CH4 adsorbed on GaN(0001), with OH on three in four of the top Ga atoms and H2O on the rest, coverage 0.95 per nm², intact by r2SCAN+rVV10 (remark: the slab has an unscreened polarization field; the surface is metastable, as it has a lower form) → adsorption-induced deformation energy of the surface 0.00 eV, adsorbate distortion energy 0.00 eV, interaction term of the adsorption energy, with adsorbate and surface in their deformed geometries -0.15 eV, adsorption energy contribution from nonlocal vdW correlation -0.09 eV, adsorption ΔZPE 0.03 eV, highest harmonic vibrational frequency of the adsorbate 3138 cm^-1
second transition state in the aqueous oxidation of the Ge-H bond of GeH(GeH3)F-H (a cluster model of germanium) by peracetic acid, 3 further explicit waters, etchant at 1 mol/L, multistep oxidation; at this point: Ge-O forms, H-O forms, Ge-H breaks and O-O breaks by B3LYP-D4/C-PCM → Ge-H bond distance (bond to the leaving group) 1.630 angstrom, magnitude of the imaginary frequency ν‡ 783 cm^-1, length of the forming Ge–O bond 3.010 angstrom, angle between the incoming and leaving groups at the reaction center 5 degrees
OH-terminated a-WO3 (4.1 OH/nm²) as a model for tungsten native oxide, MoCl5 adsorbed on a full inhibitor layer of bis(dimethylamino)dimethylsilane (bound by SiMe2(NMe2)2 + 2 H* → SiC4H13N* + C2H7N; 2.0 per nm²), 1.46 nm² cell, gas at 10 Pa by transition-state theory on rev-vdW-DF2//r2SCAN+rVV10 (remark: not checked against measurements; one patch of a glass that a learned potential made; other bonds change too; with estimated vibrations) → log10(equilibrium coverage) of the molecularly adsorbed species at 400 °C, as a fraction of sites and with reactions neglected -9.0
Ba (Cmcm), r2SCAN structure, axes a < c < b by r2SCAN + SOC (remark: the structure isn't fully relaxed; the lattice has imaginary phonons at 295 K in one or more functionals) → areal ballistic conductance for transport normal to the (001) plane 0.217 ×10¹⁵ S/m², areal ballistic conductance for transport normal to the (100) plane 0.219 ×10¹⁵ S/m², areal ballistic conductance for transport normal to the (010) plane 0.210 ×10¹⁵ S/m², areal ballistic conductance for transport normal to the (110) plane 0.219 ×10¹⁵ S/m², areal ballistic conductance for transport normal to the (101) plane 0.230 ×10¹⁵ S/m², areal ballistic conductance for transport normal to the (011) plane 0.227 ×10¹⁵ S/m²
clean Ru(0001), reaction [C2H5S]* + HfCp(NMe2)3 → NMe2* + [C2H5S]Hf(C5H5)(NMe2)2 (HfCp(NMe2)3 = (cyclopentadienyl)tris(dimethylamido)hafnium) at a full inhibitor layer of ethanethiol (bound by EtSH → C2H5S* + ½ H2; 6.3 per nm²), less one molecule per cell,, 1.57 nm² cell, gas at 10 Pa by transition-state theory on optB88-vdW//r2SCAN+rVV10 (remark: not checked against measurements; from a constrained structure, not a true saddle; the final products' energy is unknown; with estimated vibrations) → log10 of the site-normalized net reaction rate in s⁻¹ at 150 °C, with competing channels neglected -51.0, log10 of the site-normalized net reaction rate in s⁻¹ at 250 °C, with competing channels neglected -42.6, log10 of the site-normalized net reaction rate in s⁻¹ at 350 °C, with competing channels neglected -36.9
amorphous In-Ga-Zn-O (In:Ga:Zn = 4:2:3), O atom (bonded to 1 Ga and 3 Zn; 2.98 Å from the defect) at interstitial H (charge -1; as H on metal; nearest metals Zn at 1.7 Å, In at 2.0 Å, Zn at 2.4 Å, Ga at 3.2 Å and In at 3.2 Å) by HSE06 on r2SCAN geometries (remark: such values missed their lab check; a learned potential made the glass; usually not the lowest form at this charge) → ¹⁷O quadrupolar coupling constant C_Q -1.58 MHz
one Br atom on defective freestanding ML 1H-WS2 (single S vacancy in the top plane) by transition-state theory on r2SCAN+rVV10 (remark: not checked against measurements; bonds of the sheet break open; the atom probably desorbs more easily than it passes; rough, by a factor of ten or more; no tunnelling) → log10 of the rate of crossing the barrier through the sheet in s⁻¹ (from where it lands from above, 25 °C) -134.4, log10 of the prefactor for crossing the barrier through the sheet in s⁻¹ (from where it lands from above, 25 °C) 12.2, log10 of the rate of crossing the barrier through the sheet in s⁻¹ (from where it lands from above, 400 °C) -52.7, log10 of the prefactor for crossing the barrier through the sheet in s⁻¹ (from where it lands from above, 400 °C) 12.2
hydrogen interstitial (H_i) in amorphous Ga-Zn oxide with Ga:Zn = 1:1, 162-atom sample no. 7, Fermi level at the conduction band minimum, against ½H2 by DFT (r2SCAN) (remark: a learned potential made the glass; not checked against measurements) → formation energy at the most stable site in charge state +1 -0.67 eV, defect formation energy at the lowest-energy site (q = -1, only the hydride counted for q = -1) 0.31 eV, formation energy of a hydroxyl with two nearby trapped electrons at the most stable site in charge state -1 0.66 eV
restructured clean m-HfO2(001) after adsorption of 5.7 HCl molecules per nm², removal of one surface atom as HfCl4(g), 1.05 nm² cell by HSE06//r2SCAN+rVV10 (remark: not checked against measurements; a rebuilt layer, which a real surface needn't reach; an upper bound) → ΔE_removal at the most favorable site found, with any ligands drawn from the surface 2.65 eV
indium gallium zinc oxide (ZnInGaO4) (R3m), substitutional arsenic impurity at the zinc site, ordered model, charge +3, no free-carrier scattering, 1e20 defects/cm³ by r2SCAN + T-matrix and Boltzmann transport (remark: this method missed its lab check on dopants that give free carriers; the defect's scattering is probably a little low; the real, disordered material conducts heat much less well) → lattice thermal conductivity perpendicular to the c axis at room temperature 18.4 W/(m K), lattice thermal conductivity along the c axis at room temperature 13.6 W/(m K)
defect of charge +2 consisting of holes self-trapped as a peroxide in an amorphous oxide of indium, gallium and zinc in the atomic ratio 2:1:1, on atoms within a few Å of an O site at the top of the valence band, originally bonded to Zn at 1.98 Å, In at 2.15 Å, In at 2.17 Å, In at 2.32 Å by DD-PBE0 (remark: a learned potential made the glass; not checked against measurements, and a related check on crystals missed; a single hole may be bound too weakly; one site in one model; a lower form of another sort isn't counted) → U_eff -1.22 eV
clean Al(111), surface Al atom (bonded to 8 Al, and to Si of the adsorbate; level with the adsorbate-free surface's top heavy atom) beside the adsorbed product of the step SiMe3* → SiMe2* + Me* (earlier: SiMe3(NMe2) dissociates at its bond to NMe2), coverage 0.91 per nm² by RPBE ΔSCF on r2SCAN+rVV10 geometries (remark: its lab check passed, but had no case like this; the product may have lower forms) → Al 2p3/2 XPS peak position on a Fermi-referenced binding-energy scale calibrated with one measured line 72.68 eV, ΔBE(Al 2p3/2) vs. the substrate peak 0.03 eV